DFT results

- CsBe4P2As [P4/mmm, tetragonal]: PBEsol arithmetic mean of the Voigt and Reuss shear moduli 40.83 GPa, VRH Young's modulus 97.74 GPa, second-order elastic constant C11 145.2 GPa, second-order elastic constant C12 8.14 GPa, second-order elastic constant C13 25.09 GPa
- Mg2ZnBN3 [P63/mmc, hexagonal]: SevenNet-0 (machine-learned potential) arithmetic mean of the Voigt and Reuss shear moduli 40.30 GPa, VRH Young's modulus 107.3 GPa, second-order elastic constant C11 165.2 GPa, second-order elastic constant C12 88.07 GPa, second-order elastic constant C13 61.25 GPa, second-order elastic constant C33 205.4 GPa